Simulation summary

Ag2Co3 in P3m1 by r2SCAN meta-GGA → formation energy 0.3 eV per atom
Ti5Si3O in P63/mcm by r2SCAN meta-GGA → formation energy -1.3 eV per atom
Ga3AlCd4Y4 in Imm2 by r2SCAN meta-GGA → formation energy -0.5 eV per atom
Ti3Se5Te in P31m by rev-vdW-DF2 → formation energy -1.1 eV per atom
Ag2CuNTe4 in P-421m by DFT-LDA → formation energy 0.3 eV per atom
Nb2O5 in Pmmn by DFT (PBEsol) (remark: doubtful: it includes the strain energy of another functional's geometry) → formation energy -2.7 eV per atom [experiment: Nb2O5 (phase not stated): formation enthalpy = -1901 kJ/mol (298 K)]
Al8RuFe3Ti4 in P-43m by vdW-DF2 → formation energy -0.4 eV per atom
Pt8W in I4/mmm by DFT (PBEsol) → formation energy -0.2 eV per atom
ScSeCl in Pmmn by r2SCAN+D3(BJ) → formation energy -2.2 eV per atom
Y2BaSeS2 in C2/m by SevenNet-l3i5 (machine-learned potential) → formation energy -2.0 eV per atom
W5NbCN5 in Pm by HSE06 hybrid DFT → formation energy -0.3 eV per atom
ordered InSe0.25S0.75 in P1 by r2SCAN+D3(BJ) → formation energy -0.7 eV per atom